Calculated properties

formula  space group  case  functional  remark  phonon contribution to the basal-plane electrical resistivity at room temperature [μΩ cm]  phonon-limited resistivity along the c axis at room temperature [μΩ cm]  EPC constant λ  electronic mean free path at room temperature [nm]  experiment
Ta2WMoP4  P3m1, No. 156  -  r²SCAN  -  41.47  39.25  0.581  4.037  -
Y3Ga  P4/mmm, No. 123  -  r²SCAN  -  85.13  81.98  0.641  2.268  -
Ti3Al  I4/mmm  on the lattice of Ti3In  r²SCAN  -  43.73  118.0  0.442  3.071  unstrained Ti3Al (P63/mmc): resistivity 210 μΩ cm
BaPtSb  P-6m2  -  GGA-PBEsol  -  38.56  386.9  0.866  3.364  -
Pt2Sn  I4/mmm  -  r²SCAN  -  5.436  3.588  0.241  22.04  -
TiAl3-type NbGa3  -  uniaxial [001] strain of -0.8%  r²SCAN  doubtful  24.11  26.21  0.112  28.74  -
fcc Ir  Fm-3m, No. 225  +1.6% biaxial (111) strain at constant perpendicular cell length  r²SCAN  -  5.669  5.692  0.482  7.218  unstrained Ir (Fm-3m): resistivity 5.29 μΩ cm (291 K), electron–phonon coupling constant 0.34 (by McMillan's formula); unstrained Ir (fcc, Fm-3m): resistivity 5.3 μΩ cm (273 K)
BaAu2Ga  R-3m, No. 166  lattice fixed to that of BaCu2Ga  GGA-PBEsol  -  12.57  55.12  0.521  7.312  -
ScAlGe  I4/mmm, No. 139  -  r²SCAN  -  25.06  23.05  0.403  7.691  -
ZrNi2Zn3  P6/mmm, No. 191  -  r²SCAN  -  47.48  18.45  0.826  4.521  -
Zr4IrGa  I422, No. 97  -  r²SCAN  -  284.5  48.86  0.797  1.794  -
AuAg  I41/amd  -  r²SCAN  -  3.392  2.609  0.183  32.30  -
Y3N  R-3c, No. 167  -  r²SCAN  -  131.5  50.36  0.536  2.287  -
TiAlB4  P6/mmm, No. 191  (1,1) superlattice  r²SCAN  -  11.98  10.62  0.365  10.80  -
ZrTiAg2Cu2In2  P-4m2  -  r²SCAN  -  25.63  23.99  0.355  5.825  -
Ta4GaC2As  P-6m2  -  r²SCAN  -  14.43  64.57  0.366  8.364  -